Calculated properties

formula  space group  case  functional  remark  result
Zr$_{2}$Hf$_{2}$Se$_{7}$Te  Pm, No. 6  -1.5% [100] uniaxial strain  MACE-MPA-0+D3(BJ) (machine-learned potential)  -  atomic volume 25 Å3/atom
lapieite (NiCuSbS$_{3}$)  -  (001) in-plane biaxial strain of +0.5%  SevenNet-l3i5+D3(BJ) (machine-learned potential)  doubtful: it relaxed to a cell whose proportions differ from the given one's by over 8%  atomic volume 18 Å3/atom
CdZr$_{4}$C$_{3}$  P6$_{3}$/mmc, No. 194  -  r2SCAN  -  atomic volume 16 Å3/atom
Al$_{2}$GaB$_{2}$Sb$_{5}$  R3m, No. 160  -  PET-MAD-S 1.6 (machine-learned potential)  -  E$_{form}$ 0.1 eV/atom
Rh$_{4}$Pt  I4/m, No. 87  -  vdW-DF3-opt2  -  E$_{form}$ 0.0 eV/atom
Pd3S  Cmcm  +1% biaxial strain in the (010) plane  HSE06  -  computed energy band gap 0.0 eV
Ni$_{2}$Co$_{2}$Fe  R3m, No. 160  (0001) in-plane biaxial strain of +0.75%  MACE-MPA-0 (machine-learned potential)  -  E$_{strain}$ 1.475 meV atom⁻¹; ⟨σ$_{∥}$⟩ (tension positive) 2.771 GPa
AlPt$_{2}$Ca$_{2}$  Immm, No. 71  +1.5% [001] uniaxial strain  r2SCAN  -  lattice constant a 4.109 Å; lattice parameter b 5.699 Å; c 9.172 Å; mass density 7.689 g/cm^3; average nearest-neighbor distance 2.733 Å; minimum distance from Al to its nearest neighbors 2.510 Å
Ga$_{4}$NP$_{2}$As  Cm, No. 8  -1.5% [001] uniaxial strain  PET-OMat-S (machine-learned potential)  -  E$_{strain}$ 1.901 meV atom⁻¹; uniaxial normal stress (compression negative) -2.078 GPa
AuS$_{2}$Cl  C222$_{1}$, No. 20  -  LDA  doubtful: it relaxed to a cell whose proportions differ from the given one's by over 8%  atomic volume 22 Å3/atom
CdAgCsTe$_{2}$  I$\bar{4}$m2, No. 119  -  PBEsol  -  computed energy band gap 1.0 eV
MnCdS$_{2}$  Cm, No. 8  (100) in-plane biaxial strain of -1%  SCAN  doubtful  directionally averaged hole effective mass (harmonic mean) 0.681 m₀